{"formula": "amorphous oxide with a metal composition of In:Ga:Zn = 1:1:2", "case": "O atom (bonded to 2 In, 1 Ga and 1 Zn at 1.96 to 2.18 Å), quenched sample no. 7, free of defects", "xc": "LAK on r2SCAN geometries", "remark": "such values missed their lab check; a learned potential made the glass", "quadrupole coupling C_Q of ¹⁷O [MHz]": 3.10}
{"formula": "amorphous InZnO_x (In/Zn = 1/1)", "case": "Zn atom (bonded to 4 O; 3.33 Å from the defect) at an O vacancy holding two H (charge 0; as two H on metals; the missing O was bonded to 3 In; nearest metals In at 1.9 Å, In at 2.3 Å, In at 2.4 Å, Zn at 3.2 Å and Zn at 3.3 Å)", "xc": "LAK on r2SCAN geometries", "remark": "such values missed their lab check; a learned potential made the glass; includes a lasting rearrangement of the glass", "quadrupole coupling C_Q of ⁶⁷Zn [MHz]": 32.2}
{"formula": "W", "sg": "Im-3m", "case": "Mo migration by the vacancy mechanism, path: the lowest for long-range travel, on W's site, paired with a vacancy of W", "xc": "PBEsol", "remark": "a rival form or path lies close; this method missed its lab check", "lowest principal value of the saddle's elastic dipole less the ground state's orientation average (positive if it expands the crystal) [eV]": -4.9, "middle principal value of the saddle's elastic dipole less the ground state's orientation average (positive if it expands the crystal) [eV]": 4.2, "highest principal value of the saddle's elastic dipole less the ground state's orientation average (positive if it expands the crystal) [eV]": 4.3}
{"formula": "oxygen vacancy near the a-HfO2/a-In2O3 interface", "case": "0.6 Å deep in the a-In2O3 layer measured from interface 1, bonded to 1 Hf and 2 In", "xc": "r2SCAN", "remark": "one site in one model; one charge is only metastable; the glass itself may hold the carrier; a lower state of another sort isn't counted; a lower structure may be missing; the same calculation in HSE06 missed its lab check", "transition level above valence band of amorphous In2O3 (+2/+1) [eV]": 1.90, "transition level above valence band of amorphous In2O3 (+2/0) [eV]": 1.54}
{"formula": "shorted TiC/PbZr0.5Ti0.5O3/TiC ferroelectric capacitor (tetragonal P4mm film, all layers (001)-oriented)", "case": "16 cation planes thick, ending in (Zr,Ti)O2 below and PbO above, ordered alloy, rock-salt TiC strained to fit the film, abrupt single-domain model", "xc": "LDA on r2SCAN+rVV10 geometries", "remark": "not checked against measurements; the electrode is strained by up to 7.7%", "energy difference between the polarities (polarized up minus down) [J/m²]": 0.48}
{"formula": "Mo3Si", "sg": "Pm-3n, No. 223", "case": "free-standing 0.78 nm diameter [100] nanowire, Mo12Si4 per period, 16 atoms in total", "xc": "RPBE on rescaled r2SCAN geometries", "remark": "this method missed its lab check on elements' work functions", "work function [eV]": 4.21}
{"formula": "bare Rh(111) surface", "case": "surface Rh atom (bonded to H and 9 Rh; level with the adsorbate-free surface's top heavy atom; one of 2 alike) beside reacted MeSH (split into CH3S (on Rh) and H (on Rh)), adsorption density 1.01 nm⁻²", "xc": "PBEsol ΔSCF on r2SCAN+rVV10 geometries", "remark": "its lab check passed, but had no case like this; other products may be lower", "core-level Rh 3d5/2 binding energy (from the Fermi level, calibrated to one measured line) [eV]": 306.81, "core-level Rh 3d5/2 binding-energy shift (relative to the substrate's own line) [eV]": -0.41}
{"formula": "ordered Hf0.5Zr0.5O2", "sg": "P-1, No. 2", "case": "interstitial carbon, atomically ordered alloy", "xc": "HSE06", "distance from the C atom to its nearest neighbour, O (charge -2) [Å]": 1.39}